First-principles data

When a C_i center in NiSi (nickel monosilicide) (Pnma, #62) is calculated with RPBE + defect scattering theory (remark: not checked against measurements), the residual resistivity in the dilute limit (averaged over directions) is 26.8 μΩ cm per at.%.

We ran RPBE + defect scattering theory on a Cr_Ru center in RuAl (ruthenium aluminide) (Pm-3m, #221) (remark: not checked against measurements) and found that its residual resistivity in the dilute limit is 4.23 μΩ cm per at.%.